DFT results

r2SCAN molecular dynamics gives the recoil ejection of GeH2SiF3 from the surface of Si₀.₅Ge₀.₅(100)(2×1) with one H at each end of every dimer, after taking up 4.9 × 10¹⁴ HF/cm² (1.22 nm² cell, 0 K, one simulation of a 4.507 eV kick along the outward normal to the whole GeH₂SiF₃ unit, which is anchored by 1 Ge-Si bond and whose Ge sits 1.66 Å below the top atom) (remark: may be off, as the trajectory didn't conserve energy well) a kinetic energy of the GeH2SiF3 along the normal (at 625.3 fs) of 0.19 eV, a kinetic energy of the GeH2SiF3 along the normal (at 712.3 fs) of 0.33 eV and a kinetic energy of the GeH2SiF3 along the normal (at 790.3 fs) of 0.34 eV.